DFT-PBE gives Cs2Mg3Se4 [Ibam] (no spin) a ΔH_f of -1.31 eV per atom.
DFT-r2SCAN gives EuIrGa2 [Cmcm] a ΔH_f of -0.68 eV per atom.
DFT-r2SCAN predicts that CsLiZnSe2 [I-4m2] has a ΔH_f of -1.28 eV per atom.
rev-vdW-DF2 gives TlOH [R3m] a ΔH_f of -0.79 eV per atom. Experimentally, TlOH (phase not stated) has a formation enthalpy of -56.9 kcal/mol (298 K).
DFT-PBE gives Gd2Mo2C3 [C2/m] a ΔH_f of -0.32 eV per atom.
DFT-r2SCAN predicts that Th2WN3 [Immm] has a ΔH_f of -1.39 eV per atom.
DFT-r2SCAN gives La3Zn [Pm-3m] a ΔH_f of -0.08 eV per atom.
DFT-r2SCAN gives Ta7Fe4Si2C7 [I4mm] a ΔH_f of -0.49 eV per atom.
DFT-r2SCAN predicts that SrMnN [P4/nmm] has a ΔH_f of -0.49 eV per atom.
r2SCAN+rVV10 gives RbAgSe [P4/nmm] a ΔH_f of -0.78 eV per atom.
r2SCAN+rVV10 gives LiAlCl4 [P21/c] a ΔH_f of -1.96 eV per atom.
DFT-r2SCAN predicts that BaMg2P2 [I4/mmm] has a ΔH_f of -1.10 eV per atom.
r2SCAN0 gives CaPbF6 [Fm-3m] a ΔH_f of -2.96 eV per atom.
r2SCAN+U gives KCoCl3 [Pnma] a ΔH_f of -1.53 eV per atom.
DFT-r2SCAN gives GdSb2O4I [P4/mmm] a ΔH_f of -2.01 eV per atom.
DFT-r2SCAN gives Ni5Be3 [P4/mmm] a ΔH_f of -0.33 eV per atom.